{"formula": "HfZrO₄", "sg": "Pc", "case": "(Hᵢ + Y(Zr)) complex, polar orthorhombic phase, Hf and Zr in alternate (001) planes, charge -1, spin 1/2, about C1 symmetry, nucleus: Zr with 7 O at 2.05 to 2.25 Å, 3.53 Å from the atom with the most spin", "xc": "DD-PBE0 on HSE06 geometries", "remark": "hardly checked against measurements for such a metal; this charge is never the stable one; much of the isotropic part may be the PAW potential's error; the isotropic part is numerically unsure by about 3 MHz; the orbital term is left out, and may be large; the isotropic part lacks core polarization", "⁹¹Zr Fermi contact term A_iso [MHz]": -12.1}
{"formula": "monoclinic ZrO₂", "sg": "P2₁/c", "case": "(Hᵢ + La(Zr)) complex, charge +1, spin 1/2, about C1 symmetry, nucleus: Zr with 7 O at 2.03 to 2.32 Å, 3.95 Å from the atom with the most spin", "xc": "PBEsol on HSE06 geometries", "remark": "a lower, rearranged state exists; the isotropic part is numerically unsure by about 3 MHz; the isotropic part lacks core polarization", "⁹¹Zr Fermi contact term A_iso [MHz]": -3.95}